dried a-SiO₂ slab with a free OH coverage of 1.4 nm⁻² and strained Si exposed at the surface, surface Si atom (bonded to 3 O, and to C of the adsorbate; 1.2 Å below the adsorbate-free surface's top heavy atom) beside reacted C2H4 (inserted into a surface Si-O bond), adsorbate coverage of 0.69 per nm² | HSE06 ΔSCF on r²SCAN+rVV10 geometries (remark: its lab check passed, but had no case like this; one small patch, and a learned potential made the glass; the surface is metastable, as it has a lower form; other products may be lower) | core-level Si 2p3/2 binding energy (from the vacuum level of the adsorbate-free surface, calibrated to one measured line) 108.48 eV | core-level Si 2p3/2 binding-energy shift (relative to the substrate's own line) -0.37 eV
pristine (111) facet of Ag, ordered monolayer of the thiol C12H26S (R-SH → RS* + ½ H2, R = dodecyl), grafting density 3.97 molecules/nm², 2 per simulation cell | BEEF-vdW on rev-vdW-DF2 geometries (remark: this kind of calculation missed its lab check; without the metal adatoms that real thiolates bind; such changes were mostly too negative) | change in work function on coating -0.55 eV
InGaZnO₄ (amorphous, quench rate = 3 K/ps), O atom (bonded to 1 In, 1 Ga and 2 Zn; 2.88 Å from the defect) at an O vacancy (charge +2; the missing O was bonded to 1 In, 2 Ga and 1 Zn; nearest metals In at 2.2 Å, Zn at 2.4 Å, Ga at 2.5 Å, Ga at 2.8 Å and In at 3.1 Å) | DFT (r2SCAN) (remark: not checked against measurements; a learned potential made the glass; without the cell's charged background, about 0.2 eV higher per unit of positive charge; with the core hole its sign may differ) | initial-state O 1s binding-energy shift (relative to its element's mean in the defect-free film) 0.73 eV | initial-state O 1s binding-energy shift (relative to the same atom without the defect) 0.28 eV
atomic F on the Si-terminated tetragonal MoSi2(112) surface, weakest-bound F at 4.8 atoms/nm² (4/cell), most stable site, others still adsorbed | rev-vdW-DF2 | imaginary vibrational frequency of F in the fixed host (lowest of three modes) 50 cm⁻¹ | vibrational frequency of F in the fixed host (middle of three modes) 126 cm⁻¹ | vibrational frequency of F in the fixed host (highest of three modes) 621 cm⁻¹